Calculated properties

The (111) surface of Y6In2N [Fm-3m] (5.5 Å film) was studied in DFT (r2SCAN), where its γ_surf equals 1.06 J/m². The (110) surface plane of tetragonal Fe3RhCo2 intermetallic [#123] (film 6.0 angstroms in thickness) was studied in PET-OMat-S (machine-learned potential), where its γ_surf equals 2.18 J/m². The (110) surface plane of orthorhombic La2RhSn4 intermetallic [#38] (film 4.8 angstroms in thickness) was studied in PET-OMat-S (machine-learned potential), where its γ_surf equals 0.77 J/m². The (10-10) surface of ThNiAl [P-62m] (6.0 Å film) was studied in DFT (r2SCAN), where its γ_surf equals 1.60 J/m². orthorhombic Ba2HgSbBi(100) [#36] (film 7.4 angstroms in thickness) was studied in WC (remark: doubtful: it includes the strain energy of another functional's geometry), where its γ_surf equals 0.59 J/m². Within DFT (LDA), the (11-20) surface of MgSc2MnO6 [R-3] (10.5 Å film) (remark: doubtful: it includes the strain energy of another functional's geometry) is found to have a γ_surf of 1.61 J/m². The (100) surface of Ag3Cu [P4/nmm] (7.1 Å film) was studied in DFT (r2SCAN), where its γ_surf equals 1.17 J/m². The (100) surface plane of monoclinic Pd2Au5Ag2 intermetallic [#12] (film 8.5 angstroms in thickness) was studied in SCAN+rVV10 (remark: doubtful: it includes the strain energy of another functional's geometry), where its γ_surf equals 1.62 J/m². Within PET-OMat-S (machine-learned potential), tetragonal ordered Hf2Ge0.5Si0.5(101) [#124] (film 4.1 angstroms in thickness) is found to have a γ_surf of 1.95 J/m². Within hybrid DFT (HSE06), rhombohedral ordered In0.4Al0.6P0.8Sb0.2(11-20) [#160] (film 6.1 angstroms in thickness) is found to have a γ_surf of 0.74 J/m². Within PET-OMat-S (machine-learned potential), the (101) surface plane of tetragonal samarium cobalt antimonide (SmCoSb2) [#129] (film 7.8 angstroms in thickness) is found to have a γ_surf of 0.70 J/m². Within DFT-PBEsol, the (001) surface plane of orthorhombic Zr6Zn5In intermetallic [#71] (film 13.1 angstroms in thickness) is found to have a γ_surf of 1.81 J/m². Within PET-OMat-S (machine-learned potential), orthorhombic SmOF(100) [#62] (film 6.1 angstroms in thickness) is found to have a γ_surf of 1.05 J/m². Within hybrid DFT (HSE06), the (001) surface plane of orthorhombic ScHfZr2 intermetallic [#62] (film 19.2 angstroms in thickness) (remark: doubtful: it includes the strain energy of another functional's geometry) is found to have a γ_surf of 1.85 J/m². The (10-10) surface plane of hexagonal lanthanum copper germanide (LaCu3Ge2) [#194] (film 3.5 angstroms in thickness) was studied in DFT (r2SCAN), where its γ_surf equals 1.26 J/m². The (010) surface plane of monoclinic strontium platinum tin arsenide (SrPt2SnAs) [#11] (film 8.9 angstroms in thickness) was studied in PET-OMAD-S (machine-learned potential), where its γ_surf equals 0.69 J/m². The (001) surface of MgScZr [P4/nmm] (13.4 Å film) was studied in DFT-PBEsol, where its γ_surf equals 1.70 J/m². Within SevenNet-l3i5 (machine-learned potential), the (100) surface plane of orthorhombic barium ruthenium oxide (BaRu2O6) [#55] (film 6.0 angstroms in thickness) is found to have a γ_surf of 0.74 J/m². tetragonal ordered BeSn0.5Si0.5P2(100) [#82] (film 7.8 angstroms in thickness) was studied in DFT (LDA) (remark: doubtful: it includes the strain energy of another functional's geometry), where its γ_surf equals 1.36 J/m². Within HSE12s, the (10-10) surface plane of hexagonal La3CoAl3Sn2 intermetallic [#189] (film 19.2 angstroms in thickness) (remark: doubtful: it includes the strain energy of another functional's geometry) is found to have a γ_surf of 0.93 J/m². Within MACE-MPA-0 (machine-learned potential), monoclinic ordered In0.6Ga0.4As(100) [#5] (film 14.0 angstroms in thickness) is found to have a γ_surf of 0.74 J/m². Within DFT-PBEsol, the (110) surface plane of orthorhombic FeCoPt2 intermetallic [#47] (film 4.3 angstroms in thickness) is found to have a γ_surf of 2.03 J/m². The (110) surface of TaNb4Mo5 [P4/mmm] (9.0 Å film) was studied in DFT (r2SCAN), where its γ_surf equals 2.75 J/m². Within hybrid DFT (HSE06), the (110) surface plane of cubic CuZnBi intermetallic [#216] (film 8.7 angstroms in thickness) (remark: doubtful: it includes the strain energy of another functional's geometry) is found to have a γ_surf of 0.36 J/m².